First-principles data

| crystal | case | functional | remark | [E(slab + n HF) − E(bare slab) − n E(HF)]/n [eV] |
|---|---|---|---|---|
| freestanding HfO₂ membrane with (001) faces and 6 cation layers, derived from the tetragonal P42/nmc polymorph | indices for (a, b, c) = (3.6, 3.6, 5.2) Å, 1 HF(ads) per 25 Å² on each side | LDA on r²SCAN+rVV10 geometries | not checked against measurements; the film left that phase as it relaxed, and what it became depends on the search; the bare film is only metastable | -3.177 |